First-principles data

crystal; symmetry; case; theory; strain energy per atom [meV/atom]; uniaxial stress σ (positive in tension) [GPa]
graphite (C); P63/mmc; -4.5% uniaxial strain along [11-20], other dimensions held; rev-vdW-DF2; 63.51; -53.77